Computed values

We ran binary-encounter-Bethe (BEB) theory on G0W0 levels//ωB97X-D3(BJ) on gaseous Nb(NtBu)(NEt2)2 (name: (tert-butylimido)bis(diethylamido)niobium) (remark: not checked against measurements) and found that its rate coefficient for ionization by electron impact (Maxwell–Boltzmann distribution, k_BT_e = 2 eV) is 2.5e-15 m³/s, its rate coefficient for ionization by electron impact (Maxwell–Boltzmann distribution, k_BT_e = 3 eV) is 1.4e-14 m³/s, its rate coefficient for ionization by electron impact (Maxwell–Boltzmann distribution, k_BT_e = 5 eV) is 7.9e-14 m³/s and its rate coefficient for ionization by electron impact (Maxwell–Boltzmann distribution, k_BT_e = 10 eV) is 3.7e-13 m³/s.